DFT results

When interstitial W in monoclinic HfO2 (space group P21/c) (net spin 1 μB at charge +1 and 0 μB at charge 0) is calculated with r2SCAN (remark: the spin is unsure; such values missed their lab check), the lattice relaxation energy in charge state +1, starting from the relaxed structure of charge state 0 is 0.86 eV, the HR factor, q = +1, starting at the q = 0 geometry is 26, the energy of the effective phonon mode at charge +1, 1D configuration coordinate for the +1/0 transition is 25 meV, the lattice relaxation energy in charge state 0, starting from the relaxed structure of charge state +1 is 0.76 eV, the HR factor, q = 0, starting at the q = +1 geometry is 23 and the energy of the effective phonon mode at charge 0, 1D configuration coordinate for the +1/0 transition is 24 meV. We ran DD-r2SCAN on As on Al's site in α-Al2O3 (space group R-3c) (net spin 1 μB at charge -3 and 0 μB at charge -4, in a metastable form at charge -3) (remark: one charge is never the lowest (negative U); an unsure charge correction; such values missed their lab check) and found that its lattice relaxation energy in charge state -3, starting from the relaxed structure of charge state -4 is 1.63 eV, its HR factor, q = -3, starting at the q = -4 geometry is 52, its energy of the effective phonon mode at charge -3, 1D configuration coordinate for the -3/-4 transition is 26 meV, its lattice relaxation energy in charge state -4, starting from the relaxed structure of charge state -3 is 2.05 eV, its HR factor, q = -4, starting at the q = -3 geometry is 48 and its energy of the effective phonon mode at charge -4, 1D configuration coordinate for the -3/-4 transition is 37 meV.